First-principles data

Crystal	Space group	System	expt.	Theory	Remark	Result
barium aluminum silicide Ba<sub>2</sub>Al<sub>7</sub>Si	P-4m2, no. 115	-	-	r²SCAN	-	bulk modulus B 55 GPa
calcium lead telluride CaPbTe<sub>2</sub>	R-3m, no. 166	-	-	HSE06	-	calculated smallest direct gap 2.03 eV
copper cadmium oxide Cu<sub>2</sub>CdO<sub>4</sub>	I4<sub>1</sub>/a, no. 88	gap: HSE06, wavelength: 589, thickness: 500	-	r2SCAN with independent particles and HSE06's gap, where absorption reaches 1 per μm	0.32 eV above the gap	photon energy at α = 1 × 10⁴ cm⁻¹ 2.08 eV
Ag<sub>8</sub>Ga<sub>7</sub>Mg<sub>16</sub>SbTe<sub>32</sub>	I-42m, no. 121	ISPIN = 1	-	HSEsol	-	formation energy -0.65 eV per atom
calcium molybdenum oxide Ca<sub>2</sub>MoO<sub>4</sub>	Pbca, no. 61	-	-	r²SCAN	-	formation energy -2.76 eV per atom
ScGeTe4	Cmc21	(041) surface	-	r2SCAN+rVV10	-	γ<sub>surf</sub> 0.23 J/m2
A15 trivanadium silicide	Pm-3n, no. 223	compare: elements	band gap = 0 eV (a metal, no gap)	PBEsol	-	DFT energy gap at the PBEsol level 0.00 eV
vysotskite (palladium sulfide)	P4<sub>2</sub>/m, no. 84	-	band gap = 1.6 eV	HSE06	-	calculated smallest direct gap 1.06 eV
silver mercury selenide Ag<sub>2</sub>HgSe<sub>2</sub>	P2<sub>1</sub>/c, no. 14	-	-	HSE06	-	calculated smallest direct gap 0.88 eV; calculated band gap including spin-orbit coupling 0.88 eV
Y-Al compound Y<sub>3</sub>Al<sub>4</sub>	Immm, no. 71	-	-	r²SCAN	the magnetic order is undecided	maximum on-site magnetic moment 0.19 μB; saturation magnetization 0.07 T; magnitude of the spin polarization at the Fermi level 22 %; energy of the lowest non-ferromagnetic order relative to the ferromagnetic state 1 meV per magnetic atom
As<sub>2</sub>Cu<sub>9</sub>S<sub>12</sub>Sb	I-42m, no. 121	-	-	HSE06	-	volume 18.9 A^3/atom
scandium hafnium nitride Sc<sub>4</sub>HfN<sub>4</sub>	R-3m, no. 166	-	-	LDA	-	modulus of rigidity (G) 103 GPa; Young's modulus 259 GPa
N<sub>4</sub>OTi<sub>5</sub>	Immm, no. 71	-	-	HSE06	-	calculated band-gap energy 0.00 eV
Ge<sub>2</sub>Te<sub>2</sub>Zr<sub>5</sub>	Cmce, no. 64	-	-	r2SCAN+rVV10	-	bulk modulus B 112 GPa
MnFe3Al2	Cmmm	(100) surface	-	r²SCAN	-	vacuum work function 4.15 eV
AsBaFZn (100) surface	P4/nmm, no. 129	-	-	r2SCAN+rVV10	-	γ<sub>surf</sub> 0.79 J/m2
hafnium zirconium carbide Hf<sub>3</sub>ZrC<sub>2</sub>	R-3m, no. 166	(01-12) face, slab: large	-	RPBE	-	ΔE_H (RPBE) -0.77 eV
Ru-Ga compound RuGa<sub>2</sub>	Fddd, no. 70	-	-	r²SCAN	-	modulus of rigidity (G) 100 GPa; Young's modulus 254 GPa
Ag-Al compound Ag<sub>4</sub>Al<sub>7</sub>	C2/m, no. 12	(80-1) face	-	r²SCAN	-	γ<sub>surf</sub> 0.83 J/m2
scandium zinc germanide Sc<sub>2</sub>Zn<sub>16</sub>Ge	R3m, no. 160	(10-11) face	-	RPBE	relaxed again to a volume 8% larger than its try's	RPBE adsorption energy of OH -0.73 eV; ΔE_Cl (RPBE) -1.39 eV; Cl adsorption energy minus OH adsorption energy (RPBE) -0.66 eV
La-Ni-Al compound La<sub>12</sub>Ni<sub>6</sub>Al	Im-3, no. 204	-	-	r²SCAN	-	calculated density 6.44 g/cm³; energy above the convex hull of competing phases 5 meV per atom; E<sub>coh</sub> 4.39 eV per atom; DOS at E<sub>F</sub> 0.95 per eV per atom
full-Heusler GeRu<sub>2</sub>V (211) surface	-	-	-	r2SCAN+rVV10	-	γ<sub>surf</sub> 2.50 J/m2
Ba4Ti3O10	Fmm2	interstitial F	-	the study of a defect (r2SCAN, against HSE06's band edges)	-	E<sub>f</sub>(defect) at E<sub>F</sub> = (E<sub>V</sub> + E<sub>C</sub>)/2 for the most favorable chemical potentials 1.13 eV; formation energy of interstitial F at mid-gap, referenced to elemental F -2.71 eV
Mn-Ni compound MnNi<sub>2</sub>	P4/mmm, no. 123	(113) face	-	r²SCAN	on (113), C next to Mn, H to Mn and Ni	dissociative adsorption barrier of gas-phase CH<sub>4</sub> (r2SCAN) 0.99 eV; kinetic barrier to dissociation of surface-bound CH<sub>4</sub> with the r2SCAN meta-GGA 1.06 eV; TS energy for CH<sub>4</sub> bond scission calculated with the r2SCAN meta-GGA 0.99 eV
Ga<sub>2</sub>Mg<sub>2</sub>S<sub>3</sub>Te<sub>2</sub>	P-3m1, no. 164	scheme: MBD-FI, parts: layers	-	HSE06 without dispersion (on r2SCAN+rVV10's structures)	-	HSE06 exfoliation energy without dispersion correction -0.9 meV/Å²
Ca-Ga compound CaGa<sub>5</sub>	P6/mmm, no. 191	(21-30) face	-	r2SCAN+rVV10	-	γ<sub>surf</sub> 0.59 J/m2
Cr-Co-Pt compound CrCoPt<sub>2</sub>	P4/mmm, no. 123	(111) face	-	PET-MAD, on structures that it relaxed and DFT didn't	on (111), C next to Cr, H to Co, Cr and Pt	CH<sub>4</sub> dissociation final-state energy E<sub>FS</sub> (adjacent fragments, ML potential energies and geometries) -0.25 eV
Y-Zr-Ga compound YZrGa	I4/mmm, no. 139	(100) face, slab: large	-	r²SCAN	-	r2SCAN E<sub>ad</sub>(OH) -2.884 eV
NaLa(SO4)2	P-1	-	-	HSE06	-	formation energy -2.17 eV per atom
Cu<sub>2</sub>In<sub>2</sub>STe<sub>3</sub>	C2, no. 5	Zn interstitial	-	r2SCAN+rVV10, against HSE06's band edges	-	E<sub>C</sub> − E<sub>D</sub> 0.44 eV; min(E<sub>T</sub> − E<sub>V</sub>, E<sub>C</sub> − E<sub>T</sub>) for the deepest defect level 0.44 eV
cadmium ruthenium telluride CdRuTe<sub>4</sub>	P2/m, no. 10	(111) face	-	r²SCAN	-	γ<sub>surf</sub> 0.18 J/m2
silver cadmium indium sulfide AgCd<sub>2</sub>InS<sub>4</sub>	Cm, no. 8	-	-	r2SCAN+rVV10	-	formation energy E<sub>f</sub> of the most favorable swap defect between two different elements 0.06 eV